Relaxed structures from a DFT study of an As vacancy near the interface of HfO2 on GaAs(110)

They can include metastable forms and reference structures, such as a clean host or a free molecule. Learned potentials proposed many of the starting structures, and made any amorphous part.

A periodic cell (As95Ga96H8Hf78O156, charge +3), relaxed in HSE06:
433
Lattice="11.3358 12.0234 0 -11.3358 12.0234 0 -0.0142 0.5917 27.5038" pbc="T T T"
Ga -3.129 14.29 0.099
Ga 8.201 14.291 0.095
As -10.08 12.129 0.3
As 1.252 12.131 0.3
As -4.431 16.394 0.283
As 6.901 16.394 0.285
As 1.337 4.036 0.44
Ga -8.506 14.066 0.42
Ga 2.834 14.068 0.429
As 1.33 16.058 0.437
Ga -2.641 10.368 0.466
Ga 8.695 10.373 0.464
Ga -2.83 6.158 0.624
As -3.997 8.312 0.644
As 7.34 8.315 0.643
Ga -8.677 10.149 0.564
Ga 2.659 10.153 0.565
Ga -2.828 18.186 0.623
As 1.296 8.078 0.722
As 1.296 20.1 0.722
Ga 2.631 6.028 0.79
Ga 2.629 18.047 0.793
As -1.523 2.175 2.183
Ga -5.483 12.205 2.181
Ga 5.85 12.215 2.185
As -1.519 14.199 2.186
Ga 0.014 0.233 2.385
Ga -0.033 4.084 2.441
As -7.017 10.243 2.358
As 4.315 10.25 2.362
Ga 0.022 12.255 2.393
As -7.019 14.146 2.395
As 4.304 14.144 2.41
Ga -5.671 16.208 2.395
Ga 5.662 16.196 2.402
As 4.332 6.218 2.488
Ga -5.632 8.237 2.488
Ga 5.706 8.252 2.487
As -1.372 10.254 2.545
Ga -0.024 16.107 2.451
As 4.327 18.232 2.494
As -1.371 22.276 2.543
As -1.377 6.14 2.557
As -1.376 18.162 2.554
Ga -0.084 8.203 2.69
Ga -0.083 20.226 2.69
As -4.242 12.198 4.335
As 7.083 12.202 4.341
Ga -2.809 14.187 4.287
Ga 8.514 14.187 4.281
As 1.47 4.167 4.395
Ga 2.855 6.204 4.447
Ga -8.466 10.238 4.367
Ga 2.879 10.253 4.384
As -9.896 12.239 4.415
As 1.44 12.246 4.418
Ga -8.425 14.193 4.385
Ga 2.929 14.19 4.433
As -4.241 16.182 4.403
As 1.474 16.183 4.397
As 7.082 16.176 4.413
Ga -2.863 6.155 4.484
As -4.221 8.201 4.482
As 1.477 8.224 4.54
As 7.119 8.21 4.481
Ga -2.829 10.219 4.488
Ga 8.504 10.237 4.484
Ga -2.851 18.195 4.487
Ga 2.868 18.212 4.469
As 1.48 20.236 4.539
As -1.409 2.193 6.328
Ga 0 4.199 6.349
Ga -5.643 12.152 6.329
As -1.391 14.217 6.32
Ga 0.002 0.192 6.411
As 4.291 6.224 6.446
As -7.071 10.188 6.399
As 4.261 10.226 6.416
Ga 0.044 12.224 6.442
Ga 5.697 12.211 6.357
As -7 14.202 6.424
Ga 0.052 16.21 6.385
Ga 5.692 16.195 6.434
Ga -5.648 16.256 6.398
As -1.37 18.221 6.438
As -1.403 6.204 6.454
Ga -5.64 8.186 6.459
Ga 0.038 8.197 6.512
Ga 5.696 8.244 6.454
As -1.364 10.208 6.464
As 4.281 14.2 6.468
As 4.288 18.209 6.473
Ga 0.042 20.236 6.512
As -1.387 22.226 6.478
Ga -8.777 14.202 8.018
As -4.165 12.196 8.299
Ga 8.504 14.216 8.331
As 1.434 4.258 8.382
Ga 2.898 6.237 8.438
Ga -8.469 10.2 8.399
Ga 2.855 10.232 8.43
As 7.115 12.198 8.358
Ga -2.744 14.217 8.358
As -4.19 16.219 8.38
As 1.478 16.224 8.372
As 7.091 16.215 8.447
Ga -2.769 18.271 8.432
Ga -2.813 6.181 8.457
As -4.224 8.208 8.465
As 1.457 8.203 8.507
As 7.11 8.229 8.458
Ga -2.729 10.153 8.481
Ga 8.557 10.219 8.492
As -9.94 12.172 8.509
As 1.425 12.217 8.483
Ga 2.865 14.199 8.466
Ga 2.887 18.224 8.482
As 1.46 20.218 8.508
As -1.388 2.212 10.331
Ga -5.323 11.728 10.328
Ga 5.688 12.223 10.341
As -1.301 14.235 10.319
Ga 0.026 4.182 10.37
Ga 5.672 8.318 10.441
Ga 5.64 16.21 10.442
Ga 0.106 16.251 10.363
Ga -5.374 16.686 10.415
As -1.382 18.213 10.442
As -1.392 6.182 10.455
As 4.224 6.291 10.518
Ga 0.08 8.139 10.533
Ga -5.658 8.203 10.454
As -7.173 10.205 10.481
As -1.311 10.163 10.508
As 4.197 10.263 10.467
Ga 0.069 12.2 10.548
As 4.244 14.198 10.485
As 4.26 18.238 10.521
Ga 0.073 20.188 10.529
As -1.33 22.197 10.505
Ga 11.321 12.24 10.565
As 7.283 12.198 12.207
Ga -2.77 14.321 12.217
As 1.542 4.211 12.314
As -3.988 12.184 12.26
Ga 8.483 14.317 12.266
As 1.546 16.206 12.331
Ga -2.94 6.206 12.362
As 7.036 8.247 12.44
As 7.021 16.23 12.446
Ga -2.912 18.277 12.355
As -4.292 8.234 12.456
Ga -2.697 10.078 12.521
Ga 8.577 10.142 12.493
Ga 2.753 10.225 12.507
As -4.278 16.205 12.466
As 1.463 8.129 12.577
Ga -8.609 10.201 12.561
Ga 2.927 14.162 12.591
As 1.45 20.14 12.576
Ga 2.993 6.183 12.703
As -10.045 12.19 12.692
As 1.375 12.245 12.657
Ga 2.99 18.176 12.663
Ga -8.746 14.188 13.072
Ga -5.66 12.008 13.926
Ga 5.689 12.118 13.947
Ga 0.01 16.544 14.144
As -1.32 2.373 14.2
Ga -0.008 4.536 14.167
As -1.312 14.386 14.191
As -1.665 6.265 14.411
Ga -0.141 8.207 14.441
As -7.174 10.199 14.444
As 4.174 10.243 14.413
As -1.66 18.272 14.408
Ga -0.161 20.235 14.437
Ga -5.664 8.213 14.516
Ga 5.68 8.29 14.507
As -6.899 14.087 14.524
Ga 5.698 16.185 14.55
Ga -0.207 12.253 14.647
As 4.351 14.093 14.57
Ga -5.644 16.253 14.563
As -1.524 10.207 14.691
Ga 11.025 12.231 14.7
As -1.592 22.203 14.688
As 4.319 6.231 14.761
As 4.301 18.207 14.756
H -2.379 14.472 15.26
H 8.977 14.524 15.291
O 1.204 5.1 15.396
O 1.161 17.113 15.426
O -4.875 11.703 15.604
O 6.481 11.697 15.607
H -4.698 8.473 15.715
H 6.654 8.472 15.714
O -4.322 16.16 15.947
O 7.016 16.159 15.968
O 0.4 8.034 16.321
O 0.392 20.063 16.314
O 0.057 0.743 16.527
O 0.076 12.778 16.51
Hf 4.363 11.95 16.636
Hf -6.963 11.94 16.655
Hf -3.017 5.633 16.756
Hf 1.558 6.268 16.848
Hf -3.012 17.666 16.755
Hf 1.559 18.292 16.846
O -2.679 7.894 17.218
O -2.68 19.907 17.217
O -2.296 3.828 17.326
O -2.296 15.855 17.311
O -4.814 6.312 17.441
Hf -1.103 9.068 17.357
Hf -4.093 11.638 17.395
Hf 7.225 11.621 17.399
O -8.27 13.251 17.429
O -4.816 18.326 17.437
Hf -1.108 21.092 17.357
O -8.594 10.782 17.498
O 2.728 10.777 17.489
O -5.489 13.233 17.477
O 3.068 13.238 17.467
O 5.848 13.227 17.479
O 3.224 7.495 17.636
Hf -4.418 14.908 17.633
Hf 6.915 14.9 17.638
O 3.229 19.523 17.638
Hf -0.962 2.354 17.688
O 2.882 4.93 17.712
O 8.524 13.345 17.703
O -2.82 13.355 17.672
Hf -0.955 14.38 17.672
O 2.884 16.957 17.711
O -5.966 10.529 17.782
O 5.361 10.524 17.771
O -2.359 10.669 17.807
O 8.973 10.664 17.818
O -6.255 15.821 17.846
O 5.084 15.821 17.863
O 0.201 5.54 18.026
Hf 4.63 5.949 18.036
O 0.212 17.579 18.046
Hf 4.632 17.973 18.03
Hf -10.045 12.215 18.071
Hf 1.29 12.218 18.067
O 1.073 2.472 18.213
O 1.071 14.501 18.213
Hf -8.138 15.057 18.397
Hf 3.199 15.06 18.395
Hf -7.638 9.304 18.495
Hf 3.692 9.31 18.484
O 0.045 10.434 18.689
O 0.062 22.457 18.677
O -2.628 5.965 18.752
O -2.629 17.985 18.753
Hf -3.924 7.581 18.942
Hf -3.93 19.599 18.944
O -0.701 7.944 19.061
O -0.533 12.97 19.129
O 10.813 12.969 19.148
O -0.71 19.977 19.065
O -6.066 7.769 19.236
O 5.267 7.755 19.234
O -4.076 11.795 19.485
O 7.25 11.794 19.496
Hf -0.794 5.933 19.649
Hf -2.004 11.696 19.615
Hf 9.319 11.711 19.612
O -0.923 3.47 19.682
O -4.188 15.249 19.664
O 7.148 15.25 19.67
O -0.928 15.491 19.675
Hf -0.795 17.968 19.656
O 2.147 9.087 19.869
O -3.649 9.289 19.879
O 7.672 9.282 19.877
O 2.151 21.112 19.872
O -9.394 12.72 19.982
O 1.928 12.718 19.988
O -7.002 14.18 20.041
O 4.33 14.181 20.047
O -6.426 17.257 19.989
O 4.908 17.266 19.991
O 2.239 3.764 20.055
O 2.239 15.789 20.055
O -7.128 10.368 20.226
O 4.207 10.361 20.22
Hf 0.16 9.161 20.388
Hf 0.715 14.446 20.448
Hf 0.16 21.194 20.386
Hf 0.718 2.417 20.453
Hf -5.058 10.487 20.656
Hf 6.272 10.485 20.662
O -4.097 6.831 20.834
O -4.098 18.849 20.834
Hf -2.569 3.402 20.943
Hf -2.567 15.422 20.939
O 0.663 6.38 21.042
O -2.397 13.278 20.978
O 8.934 13.284 20.984
Hf -5.814 15.481 20.981
Hf 5.519 15.484 20.979
O 0.664 18.409 21.048
O -1.209 10.605 21.099
O -1.216 22.631 21.088
O -1.94 5.293 21.228
O -1.939 17.313 21.232
Hf 5.25 6.801 21.273
Hf -7.842 12.621 21.251
Hf 3.486 12.624 21.25
Hf 5.252 18.832 21.271
O 3.283 7.07 21.451
O 3.284 19.098 21.456
Hf 2.26 5.166 21.572
O -5.909 12.118 21.61
O 5.417 12.113 21.616
Hf 2.262 17.192 21.572
O -1.284 8.052 21.689
Hf 3.12 9.168 21.749
O -1.283 20.078 21.686
Hf -8.216 9.17 21.754
O -6.05 8.832 21.886
O 5.283 8.826 21.885
O 0.16 1.289 22.096
O 0.895 3.694 22.125
O 0.158 13.316 22.092
O 0.894 15.72 22.122
O -4.125 16.358 22.12
O 7.211 16.361 22.122
O 1.139 8.916 22.237
O -7.231 16.307 22.249
O 1.137 20.947 22.236
O 7.521 10.849 22.348
O -3.812 10.851 22.345
O 4.102 16.306 22.251
Hf -3.169 6.263 22.588
O -8.28 11.07 22.569
O 3.052 11.066 22.566
O -8.444 13.896 22.593
O 2.888 13.895 22.596
Hf -3.169 18.285 22.589
O -5.413 14.344 22.72
O 5.922 14.345 22.719
Hf -2.144 21.603 22.747
Hf -2.143 9.579 22.751
O -2.028 2.996 22.863
Hf -1.672 12.926 22.877
Hf 9.663 12.93 22.88
O -2.03 15.015 22.86
Hf 0.191 7.249 23.067
Hf 0.192 19.275 23.066
O -5.466 6.513 23.188
O -5.465 18.534 23.189
O -3.595 8.268 23.342
O -3.595 20.291 23.338
O 1.77 5.899 23.385
Hf -5.082 12.275 23.409
Hf 6.252 12.276 23.41
O 1.77 17.924 23.386
O -1.356 6.058 23.621
O -1.356 18.085 23.623
Hf 0.95 2.411 23.756
O -1.314 11.147 23.807
Hf 0.949 14.436 23.753
O -1.312 23.172 23.802
Hf -5.532 8.655 23.919
Hf 5.804 8.655 23.918
O -7.806 8.842 23.948
O 3.53 8.839 23.947
O 7.903 13.165 24.05
Hf -7.117 15.065 23.971
Hf 4.218 15.065 23.972
Hf -3.748 15.207 24.017
Hf 7.586 15.209 24.016
O -3.432 13.163 24.051
O -1.085 8.6 24.187
O -1.085 20.627 24.185
O -5.802 10.609 24.307
O 5.532 10.608 24.306
O -3.532 5.322 24.484
O -6.748 12.979 24.491
O 4.587 12.978 24.491
O -3.531 17.343 24.483
O -0.622 1.448 24.62
Hf -7.921 11.382 24.561
Hf 3.414 11.381 24.558
O -0.622 13.47 24.618
O -9.62 12.436 24.674
O 1.714 12.434 24.674
O 2.421 3.219 24.847
O 3.999 5.044 24.788
O 2.419 15.243 24.845
O 3.999 17.067 24.789
O 0.179 4.233 24.908
O 0.178 16.256 24.903
O -5.423 15.564 25.022
O 5.912 15.564 25.023
O 0.878 7.28 25.172
Hf -5.529 17.71 25.195
Hf 5.807 17.71 25.197
O 0.878 19.306 25.172
Hf 2.025 5.254 25.287
O 0.952 9.87 25.343
Hf 2.025 17.276 25.288
O 0.955 21.895 25.342
Hf -1.528 5.091 25.377
Hf -0.035 11.669 25.399
Hf -1.526 17.115 25.377
Hf -0.036 23.691 25.396
O -5.65 7.626 25.565
O 5.689 7.626 25.564
Hf 2.546 8.54 25.667
Hf 2.547 20.562 25.669
O -2.527 3.376 25.791
O -2.526 15.4 25.793
Hf -0.604 8.572 26.087
Hf -0.603 20.597 26.085
O -7.923 10.313 26.315
O 3.411 10.314 26.313
O 3.107 6.772 26.422
O 3.105 18.793 26.423
O -1.598 6.78 26.573
O -1.329 10.429 26.604
O -1.599 18.806 26.572
O -1.327 22.455 26.602
H -7.436 14.634 26.793
H 3.892 14.637 26.79
H -4.913 8.842 26.955
H 6.423 8.847 26.954
As -4.3 12.725 27.495
As 7.033 12.725 27.495

A periodic cell (As95Ga96H8Hf78O156, charge +2, net moment 1 μB), relaxed in HSE06:
433
Lattice="11.3358 12.0234 0 -11.3358 12.0234 0 -0.0142 0.5917 27.5038" pbc="T T T"
Ga -3.126 14.291 0.103
Ga 8.206 14.292 0.1
As -10.079 12.127 0.304
As 1.254 12.13 0.302
As -4.431 16.394 0.284
As 6.903 16.394 0.286
As 1.336 4.036 0.441
Ga -8.503 14.067 0.428
Ga 2.837 14.068 0.432
As 1.333 16.059 0.438
Ga -2.639 10.368 0.471
Ga 8.698 10.373 0.471
Ga -2.827 6.158 0.629
As -3.995 8.312 0.65
As 7.341 8.315 0.647
Ga -8.673 10.149 0.571
Ga 2.662 10.153 0.568
Ga -2.827 18.185 0.627
As 1.296 8.078 0.722
As 1.297 20.1 0.722
Ga 2.632 6.028 0.793
Ga 2.633 18.047 0.796
As -1.52 2.175 2.189
Ga -5.481 12.204 2.188
Ga 5.853 12.214 2.192
As -1.517 14.199 2.187
Ga 0.018 0.231 2.394
As -7.016 10.241 2.368
As 4.316 10.248 2.366
Ga 0.023 12.253 2.397
As -7.021 14.144 2.404
As 4.305 14.143 2.414
Ga -5.671 16.204 2.401
Ga 5.665 16.197 2.408
Ga -0.029 4.084 2.45
As 4.33 6.216 2.494
Ga -5.627 8.237 2.5
Ga 5.707 8.249 2.494
As -1.37 10.251 2.548
Ga -0.022 16.107 2.454
As 4.329 18.233 2.499
As -1.37 22.275 2.549
As -1.376 6.138 2.562
As -1.374 18.162 2.558
Ga -0.081 8.202 2.695
Ga -0.079 20.225 2.697
As -4.24 12.194 4.336
As 7.085 12.201 4.346
Ga -2.807 14.181 4.294
Ga 8.518 14.186 4.29
As 1.473 4.163 4.404
Ga -8.457 10.239 4.389
Ga 2.877 10.25 4.39
As -9.894 12.237 4.423
As 1.439 12.243 4.421
Ga -8.422 14.188 4.405
Ga 2.928 14.188 4.438
As -4.242 16.178 4.407
As 1.474 16.182 4.402
As 7.084 16.175 4.419
Ga -2.856 6.153 4.499
Ga 2.857 6.202 4.461
As -4.219 8.198 4.495
As 1.474 8.222 4.549
As 7.118 8.207 4.487
Ga -2.825 10.218 4.498
Ga 8.507 10.234 4.495
Ga -2.852 18.189 4.493
Ga 2.868 18.212 4.478
As 1.481 20.236 4.546
As -1.405 2.19 6.336
As -1.39 14.212 6.325
Ga 0.015 0.196 6.43
Ga 0.022 4.183 6.374
As -7.071 10.203 6.42
As 4.26 10.222 6.421
Ga -5.612 12.161 6.353
Ga 0.037 12.216 6.446
Ga 5.696 12.208 6.363
As -6.997 14.192 6.429
Ga -5.648 16.24 6.409
Ga 0.049 16.203 6.39
Ga 5.69 16.197 6.44
As -1.376 18.213 6.446
As -1.392 6.192 6.469
As 4.289 6.213 6.459
Ga -5.647 8.197 6.472
Ga 0.026 8.203 6.522
Ga 5.691 8.234 6.46
As -1.382 10.211 6.486
As 4.28 14.199 6.472
As 4.286 18.211 6.481
Ga 0.037 20.228 6.519
As -1.381 22.228 6.486
Ga -8.657 14.172 8.156
Ga -2.772 14.184 8.348
Ga 8.505 14.217 8.34
As 1.466 4.221 8.399
Ga -8.47 10.189 8.438
Ga 2.848 10.226 8.436
As -4.208 12.197 8.353
As 7.116 12.195 8.362
As -4.192 16.205 8.386
As 1.472 16.218 8.379
Ga -2.782 18.254 8.442
Ga -2.82 6.19 8.463
Ga 2.889 6.224 8.456
As -4.232 8.214 8.475
As 1.453 8.197 8.512
As 7.108 8.221 8.462
Ga -2.775 10.185 8.506
Ga 8.556 10.211 8.496
As -9.93 12.17 8.516
As 1.419 12.212 8.487
Ga 2.859 14.194 8.47
As 7.09 16.216 8.453
Ga 2.883 18.218 8.494
As 1.455 20.209 8.511
As -1.383 2.212 10.333
Ga -5.674 12.23 10.308
Ga 5.683 12.214 10.342
As -1.333 14.232 10.328
Ga 0.036 4.185 10.37
Ga 5.669 8.29 10.444
Ga 0.088 16.233 10.366
Ga 5.631 16.217 10.445
Ga -5.433 16.56 10.416
As -1.388 18.205 10.447
As -1.394 6.181 10.457
As 4.234 6.257 10.521
Ga 0.066 8.148 10.534
Ga -5.672 8.255 10.46
As -1.327 10.169 10.51
As 4.199 10.246 10.468
As -7.144 10.254 10.479
Ga 0.048 12.207 10.547
As 4.243 14.195 10.486
As 4.266 18.256 10.525
Ga 0.07 20.178 10.532
As -1.33 22.192 10.507
Ga -0.007 24.258 10.562
As -4.066 12.196 12.174
As 7.284 12.196 12.207
Ga -2.805 14.28 12.241
As 1.546 4.201 12.315
Ga 8.482 14.318 12.262
As 1.538 16.202 12.331
Ga -2.949 6.217 12.362
As 7.033 8.241 12.445
As 7.021 16.232 12.446
Ga -2.924 18.264 12.354
As -4.303 8.243 12.46
Ga -2.751 10.124 12.496
Ga 8.575 10.136 12.492
Ga -8.593 10.198 12.511
Ga 2.748 10.221 12.503
As -4.278 16.197 12.468
As 1.459 8.125 12.575
Ga 2.919 14.158 12.589
As 1.451 20.14 12.577
Ga 2.991 6.176 12.694
As -10.034 12.185 12.683
As 1.37 12.239 12.652
Ga 2.983 18.174 12.655
Ga -8.7 14.171 13.011
Ga -5.644 12.027 13.918
Ga 5.687 12.117 13.943
Ga 0.002 16.533 14.146
As -1.319 2.366 14.198
Ga -0.005 4.524 14.162
As -1.314 14.376 14.196
As -1.663 6.257 14.407
Ga -0.153 8.21 14.431
As -7.185 10.218 14.427
As 4.17 10.244 14.411
As -1.663 18.269 14.407
Ga -0.16 20.231 14.431
Ga -5.68 8.233 14.516
Ga 5.673 8.284 14.508
As -6.909 14.09 14.541
Ga 5.694 16.189 14.545
Ga -0.21 12.243 14.642
As 4.349 14.092 14.568
Ga -5.645 16.245 14.553
As -1.542 10.208 14.679
Ga 11.044 12.229 14.684
As -1.585 22.205 14.687
As 4.313 6.226 14.764
As 4.295 18.211 14.756
H -2.367 14.448 15.28
H 8.978 14.51 15.291
O 1.192 5.089 15.405
O 1.153 17.099 15.432
O -4.871 11.695 15.603
O 6.479 11.696 15.607
H -4.723 8.478 15.728
H 6.646 8.473 15.716
O -4.324 16.161 15.951
O 7.015 16.159 15.968
O 0.398 8.035 16.316
O 0.392 20.058 16.314
O 0.062 0.74 16.524
O 0.076 12.773 16.514
Hf -6.964 11.936 16.639
Hf 4.364 11.95 16.63
Hf -3.016 5.63 16.749
Hf -3.013 17.66 16.749
Hf 1.559 6.27 16.84
Hf 1.561 18.29 16.838
O -2.679 7.896 17.215
O -2.68 19.91 17.217
O -2.291 3.827 17.321
Hf -1.105 9.072 17.345
O -2.294 15.852 17.311
O -4.811 6.311 17.44
Hf -4.099 11.632 17.391
Hf 7.225 11.62 17.396
O -8.265 13.246 17.434
O -4.814 18.327 17.437
Hf -1.107 21.092 17.35
O -8.597 10.779 17.494
O 2.73 10.777 17.487
O -5.485 13.233 17.469
O 3.071 13.238 17.468
O 5.851 13.227 17.478
O 3.226 7.498 17.636
Hf -4.417 14.905 17.631
Hf 6.915 14.9 17.635
O 3.229 19.525 17.638
Hf -0.959 2.351 17.677
O 2.884 4.93 17.709
O 8.526 13.345 17.701
O -2.815 13.351 17.682
Hf -0.954 14.375 17.662
O 2.886 16.956 17.71
O -5.968 10.53 17.78
O 5.363 10.525 17.772
O -2.362 10.668 17.811
O 8.973 10.664 17.817
O -6.252 15.82 17.851
O 5.086 15.82 17.864
O 0.213 5.547 18.033
Hf 4.631 5.95 18.03
Hf 4.632 17.975 18.023
Hf -10.043 12.215 18.066
Hf 1.291 12.217 18.065
O 0.222 17.582 18.05
O 1.075 2.473 18.21
O 1.073 14.502 18.212
Hf -8.136 15.057 18.392
Hf 3.2 15.061 18.393
Hf -7.638 9.307 18.49
Hf 3.695 9.312 18.481
O -2.624 5.965 18.747
O 0.049 10.436 18.683
O -2.626 17.984 18.749
O 0.059 22.458 18.678
Hf -3.921 7.58 18.936
Hf -3.926 19.598 18.94
O -0.704 7.95 19.058
O -0.53 12.974 19.13
O 10.815 12.971 19.143
O -0.711 19.978 19.064
O -6.065 7.767 19.234
O 5.268 7.757 19.234
O -4.079 11.797 19.486
O 7.252 11.795 19.495
Hf -0.793 5.94 19.646
Hf -2.007 11.704 19.608
Hf 9.323 11.711 19.607
O -0.921 3.47 19.679
O -4.187 15.25 19.664
O 7.15 15.251 19.669
O -0.926 15.496 19.676
Hf -0.794 17.968 19.653
O 2.148 9.09 19.867
O -3.655 9.287 19.878
O 7.671 9.281 19.877
O 2.15 21.113 19.871
O -9.395 12.719 19.981
O 1.929 12.719 19.988
O -7.002 14.18 20.041
O 4.332 14.181 20.048
O -6.427 17.259 19.989
O 4.908 17.266 19.99
O 2.241 3.764 20.053
O 2.241 15.789 20.054
O -7.129 10.369 20.224
O 4.207 10.363 20.219
Hf 0.719 2.419 20.448
Hf 0.159 9.167 20.382
Hf 0.715 14.447 20.444
Hf 0.159 21.195 20.383
Hf -5.058 10.488 20.654
Hf 6.274 10.486 20.659
O -4.095 6.829 20.83
O -4.097 18.849 20.832
Hf -2.566 3.403 20.939
Hf -2.566 15.425 20.937
O 0.664 6.381 21.043
O -2.399 13.281 20.978
O 8.936 13.284 20.981
Hf -5.814 15.483 20.978
Hf 5.52 15.486 20.977
O 0.664 18.409 21.049
O -1.212 10.608 21.092
O -1.216 22.632 21.088
O -1.938 5.294 21.227
Hf -7.843 12.621 21.249
Hf 3.487 12.625 21.249
O -1.939 17.316 21.232
Hf 5.251 6.804 21.269
Hf 5.254 18.834 21.266
O 3.283 7.072 21.452
O 3.285 19.099 21.455
Hf 2.261 5.167 21.57
O -5.911 12.117 21.611
O 5.418 12.114 21.615
Hf 2.263 17.192 21.571
O -1.284 8.054 21.686
Hf 3.119 9.169 21.747
O -1.283 20.079 21.687
Hf -8.216 9.171 21.752
O -6.051 8.834 21.885
O 5.283 8.828 21.884
O 0.162 1.29 22.092
O 0.896 3.695 22.122
O 0.158 13.317 22.09
O 0.896 15.721 22.121
O -4.125 16.359 22.119
O 7.213 16.361 22.12
O 1.138 8.919 22.233
O -7.232 16.305 22.249
O 1.137 20.947 22.235
O -3.812 10.852 22.344
O 7.522 10.85 22.347
O 4.103 16.305 22.251
Hf -3.168 6.264 22.585
O -8.281 11.07 22.567
O 3.053 11.067 22.564
O -8.444 13.896 22.593
O 2.889 13.895 22.596
Hf -3.168 18.286 22.588
Hf -2.142 9.581 22.747
O -5.412 14.344 22.719
O 5.923 14.346 22.718
Hf -2.143 21.605 22.747
O -2.026 2.996 22.86
Hf -1.671 12.928 22.875
Hf 9.665 12.93 22.876
O -2.028 15.017 22.858
Hf 0.193 7.251 23.065
Hf 0.193 19.275 23.066
O -5.465 6.514 23.184
O -5.465 18.535 23.186
O -3.594 8.27 23.339
O -3.595 20.292 23.338
O 1.771 5.899 23.384
Hf -5.081 12.276 23.408
Hf 6.253 12.277 23.408
O 1.772 17.924 23.386
O -1.355 6.06 23.62
O -1.356 18.086 23.623
Hf 0.952 2.411 23.753
O -1.312 11.148 23.803
Hf 0.951 14.436 23.751
O -1.311 23.173 23.802
Hf -5.531 8.655 23.917
Hf 5.803 8.655 23.917
O -7.806 8.845 23.949
O 3.529 8.842 23.947
O -3.431 13.164 24.049
O 7.905 13.165 24.048
Hf -7.116 15.065 23.97
Hf 4.219 15.065 23.971
Hf -3.746 15.208 24.016
Hf 7.589 15.209 24.015
O -1.084 8.602 24.185
O -1.085 20.628 24.186
O -5.801 10.609 24.306
O 5.534 10.608 24.305
O -3.531 5.323 24.482
O -6.747 12.978 24.49
O 4.588 12.978 24.489
O -3.531 17.345 24.483
O -0.619 1.448 24.617
Hf -7.92 11.38 24.56
Hf 3.415 11.38 24.557
O -0.62 13.471 24.616
O -9.619 12.436 24.673
O 1.715 12.434 24.672
O 2.421 3.22 24.844
O 4 5.044 24.788
O 2.42 15.245 24.843
O 4.001 17.067 24.789
O 0.18 4.234 24.906
O 0.179 16.257 24.903
O -5.422 15.564 25.021
O 5.915 15.565 25.021
O 0.879 7.281 25.17
Hf -5.527 17.71 25.196
Hf 5.809 17.71 25.196
O 0.88 19.307 25.171
Hf 2.026 5.255 25.288
O 0.953 9.871 25.342
Hf 2.026 17.277 25.289
O 0.955 21.896 25.342
Hf -1.527 5.093 25.376
Hf -0.034 11.67 25.399
Hf -1.525 17.116 25.378
Hf -0.034 23.692 25.398
O -5.647 7.626 25.563
O 5.689 7.626 25.563
Hf 2.546 8.541 25.67
Hf 2.547 20.563 25.672
O -2.526 3.378 25.79
O -2.526 15.401 25.791
Hf -0.604 8.574 26.086
Hf -0.603 20.598 26.087
O -7.922 10.314 26.315
O 3.412 10.315 26.312
O 3.107 6.771 26.422
O 3.107 18.795 26.423
O -1.597 6.781 26.573
O -1.328 10.43 26.602
O -1.598 18.807 26.572
O -1.326 22.455 26.603
H -7.44 14.635 26.794
H 3.892 14.636 26.79
H -4.912 8.843 26.961
H 6.426 8.85 26.956
As -4.298 12.725 27.497
As 7.037 12.726 27.5
